DFT results

orthorhombic W<sub>4</sub>Si<sub>7</sub>Ge (Imm2)
functional: BLYP
remark: doubtful: it includes the strain energy of another functional's geometry
formation energy from the elements: 0.12 eV atom⁻¹

AlSnTe3 (P-31m)
functional: r2SCAN+rVV10
formation energy from the elements: -0.28 eV atom⁻¹

monoclinic InGa<sub>2</sub>As<sub>3</sub> (C2/m)
functional: DFT (PBEsol)
formation energy from the elements: -0.13 eV atom⁻¹

orthorhombic La<sub>2</sub>Pd<sub>2</sub>Ge (Immm)
functional: DFT (PBEsol)
formation energy from the elements: -0.87 eV atom⁻¹

Al4NP2As (P-4m2)
functional: r2SCAN+rVV10
remark: doubtful: it includes the strain energy of another functional's geometry
formation energy from the elements: -0.73 eV atom⁻¹

tetragonal Co<sub>2</sub>Pt<sub>2</sub>CuAl (P4mm)
functional: DFT (PBEsol)
formation energy from the elements: -0.19 eV atom⁻¹

MgPb2Sn2Te5 (Imm2)
functional: DFT (PBEsol)
formation energy from the elements: -0.42 eV atom⁻¹

Heusler Ni<sub>2</sub>ZnGe
functional: DFT (PBEsol)
formation energy from the elements: -0.28 eV atom⁻¹

rhombohedral Au<sub>3</sub>In<sub>4</sub> (R-3m)
functional: rSCAN
remark: doubtful: it includes the strain energy of another functional's geometry
formation energy from the elements: -0.19 eV atom⁻¹

CoSnCl6 (R-3)
functional: DFT (PBEsol)
formation energy from the elements: -0.78 eV atom⁻¹

Ti3InAl2 (P4/mmm)
functional: r2SCAN meta-GGA
formation energy from the elements: -0.39 eV atom⁻¹

rhombohedral Zr<sub>3</sub>C (R-3c)
functional: rSCAN
formation energy from the elements: -0.49 eV atom⁻¹

tetragonal Ba<sub>4</sub>SbTe<sub>2</sub>Cl (I4/mmm)
functional: mBEEF
formation energy from the elements: -1.97 eV atom⁻¹

Ta2ZnGa3 (R-3m)
functional: rev-vdW-DF2
formation energy from the elements: -0.08 eV atom⁻¹

trigonal Ta<sub>2</sub>Nb<sub>3</sub>WC<sub>6</sub> (P3m1)
functional: DFT (PBEsol)
formation energy from the elements: -0.52 eV atom⁻¹

trigonal In<sub>2</sub>Ga<sub>4</sub>P<sub>3</sub>Bi<sub>3</sub> (P3m1)
functional: SCAN+rVV10
remark: doubtful: it includes the strain energy of another functional's geometry
formation energy from the elements: -0.07 eV atom⁻¹

triclinic ZrAuCl<sub>6</sub> (P-1)
functional: r2SCAN+D3(BJ)
formation energy from the elements: -1.41 eV atom⁻¹

SnB2O3Br2 (P31m)
functional: rVV10
formation energy from the elements: -1.51 eV atom⁻¹

tetragonal NaAgTe (P4/nmm)
functional: HSE06 hybrid DFT
formation energy from the elements: -0.67 eV atom⁻¹

Be5Sc (P6/mmm)
functional: rSCAN
formation energy from the elements: -0.22 eV atom⁻¹

tetragonal La<sub>2</sub>O (P4/mmm)
functional: DFT (PBEsol)
formation energy from the elements: -1.94 eV atom⁻¹

BeMgSe2 (I-42d)
functional: r2SCAN meta-GGA
formation energy from the elements: -1.16 eV atom⁻¹

monoclinic RbKPdBrCl<sub>3</sub> (Pm)
functional: r2SCAN meta-GGA
formation energy from the elements: -1.59 eV atom⁻¹

cubic indium(II) sulfide (InS) (F-43m)
functional: r2SCAN+D3(BJ)
formation energy from the elements: -0.35 eV atom⁻¹
observed: InS (Pnnm): formation enthalpy = -138.1 kJ/mol (298.15 K)